Simulation summary

Within r²SCAN, O9 Y1 Zr4 (space group P1, No. 1) is found to have an rms vibrational amplitude of O in the a direction at 298 K of 0.075 Å, a square root of the b-axis mean-square displacement of O at 298 K of 0.078 Å and a root-mean-square displacement of oxygen along the c axis at 298 K of 0.073 Å.
Mn2 Ni1 V3 (space group P4/mmm, No. 123) was studied in r²SCAN with spin–orbit coupling, where its orbital moment per Mn atom (M ∥ c) equals 0.011 μB, its orbital moment per Ni atom (M ∥ c) equals 0.017 μB and its orbital moment of Mn for a-axis magnetisation equals 0.011 μB.
P63/mmc Zr(10-11) on R3m GeTe(11-20) was studied in r²SCAN+rVV10 with HSE06 band edges (remark: this method failed a lab check: a barrier's change between two metals on one substrate), where its p-type barrier height equals 0.30 eV.
Al8 V1 W2 (space group C2/m, No. 12) was studied in r²SCAN, where its elastic stiffness C15 equals -8.4 GPa.
Within r²SCAN, the 197Au Mössbauer spectrum of LaPd6Au (space group P4/mmm) is found to have an electric quadrupole splitting at the gold nucleus of -0.34 mm/s, an Au-site V_zz of -3.21 ×10²¹ V/m² and a η_Q(Au) of 0.00.
Within r²SCAN with HSE06 band edges, Co on In's site in SrIn2O4 (space group Pnma) (site 4c at 0.08 0.25 0.89) (remark: further charges may be stable) is found to have a zero-phonon line for hole capture in charge state 0 of 1.75 eV, a Franck–Condon shift for hole capture at charge 0 of 0.64 eV, a mean energy of the phonons coupled to hole capture by a centre of charge 0 of 47 meV, a lower bound to the Huang-Rhys S factor for hole capture at a centre in charge state 0 of 13.5, a classical activation barrier to radiationless hole capture at a centre of charge 0 of 0.48 eV and an E_em (radiative h⁺ capture, initial charge 0) of 1.11 eV.
Within r²SCAN, CdTe(110) covered by TaN is found to have an interfacial energy per unit area (γ_int) of 0.44 J m-2.
Within r²SCAN, Cu1 La2 Pt1 Si4 (space group Amm2, No. 38) is found to have a Pt-site V_zz of 4.20 ×10²¹ V/m² and a η_Q(Pt) of 0.47.